1. La₃NS₃ in Pnma: DFT-r2SCAN density 5.14 g/cm³, energy above competing phases -24 meV/atom, cohesive energy 5.97 eV/atom
2. TlZn₃GaO₆(101̄1) in R3m: DFT-r2SCAN (remark: may be polar) surface energy 0.9 J/m2